Computed values

Crystal; Symmetry; System; Theory; Remark; E_form (E_F at midgap) [eV]
ordered CuIn0.5Al0.5S2; I-42m; fluorine-for-sulfur substitution (F_S), defect formation energy minimized over growth conditions; r2SCAN with HSE06 band edges; -; 1.67
PrHo3S6; P21/m; Pr on Ho's site, site 2e at 0.68 0.25 0.0, in the growth that favours it most; r2SCAN with HSE06 band edges; -; -0.02
stannite Cu2CdGeSe4; -; selenium vacancy (V_Se), defect formation energy minimized over growth conditions; r2SCAN with HSE06 band edges; further charges may be stable; 1.62
Lu2Sn2O7; Fd-3m; chlorine-for-oxygen substitution (Cl_O), 8a site (0.12, 0.12, 0.12), most favorable growth conditions for the defect; r2SCAN with HSE06 band edges; further charges may be stable; 2.36
WSeS; P-3m1; tungsten vacancy (V_W), defect formation energy minimized over growth conditions; r2SCAN+rVV10 with HSE06 band edges; -; 3.77
CsPrS2; R-3m; cesium vacancy (V_Cs), defect formation energy minimized over growth conditions; r2SCAN+rVV10 with HSE06 band edges; further charges may be stable; 0.57
SnHPO4; P21/c; sulfur-for-oxygen substitution (S_O), Wyckoff position 4e at (0.49, 0.08, 0.77), chemical potentials fixed by the host's decomposition products; r2SCAN+rVV10 with HSE06 band edges; -; 0.98
BaMg3(CO3)4; R32; interstitial oxygen (O_i), defect formation energy minimized over growth conditions; r2SCAN with HSE06 band edges; further charges may be stable; 1.95